Calculated properties

Cu3 O4 Si1 in I-42m was studied in r2SCAN+U+rVV10, where its E_form equals -1.48 eV/atom.
Li1 Mo1 O4 Rb1 in Cc was studied in r2SCAN meta-GGA, where its E_form equals -2.31 eV/atom.
stibioclaudetite (SbAsO3) in P21/c was studied in r2SCAN+rVV10, where its E_form equals -1.39 eV/atom.
Within r2SCAN meta-GGA, bixbyite Gd₂O₃ is found to have an E_form of -3.72 eV/atom. Experiment gives Gd2O3 (Ia-3) a formation enthalpy of -1819.6 kJ/mol (298.15 K).
PtSiS in Pca21 was studied in HSE06 hybrid DFT, where its E_form equals -0.85 eV/atom.
Mn3(PO4)2 in P21/c was studied in r2SCAN+rVV10, where its E_form equals -2.35 eV/atom. Experimentally, Mn3(PO4)2 (phase not stated) has a formation enthalpy of -771 kcal/mol (298 K).
Within r2SCAN meta-GGA, U8Al23 in P4/mmm (no spin) is found to have an E_form of -0.01 eV/atom.
Within HSE06 hybrid DFT, Cr1 Mg1 O4 in C2/m is found to have an E_form of -1.94 eV/atom. Measurements on Cr1 Mg1 O4 (phase not stated) find a formation enthalpy of -321.1 kcal/mol (298 K).
Within r2SCAN+rVV10, La3NI3 in P21/m is found to have an E_form of -1.58 eV/atom.
PtGe4 in Ccce was studied in r2SCAN meta-GGA, where its E_form equals -0.04 eV/atom.
Within r2SCAN meta-GGA, Ca1 Gd2 Ni2 Sn7 in Cmmm is found to have an E_form of -0.48 eV/atom.
Within r2SCAN meta-GGA, Cr1 Ir7 in Fm-3m is found to have an E_form of -0.13 eV/atom.
Al7 Ta4 Ti2 in R-3m was studied in r2SCAN meta-GGA, where its E_form equals -0.35 eV/atom.
anti-ThCr2Si2-type Ce₂BiO₂ was studied in r2SCAN+rVV10, where its E_form equals -2.89 eV/atom.
Hf12 O32 Sn3 Ta1 in P1 was studied in r2SCAN0, where its E_form equals -3.39 eV/atom.
Pt2Au3 in R-3m was studied in r2SCAN+rVV10, where its E_form equals 0.03 eV/atom.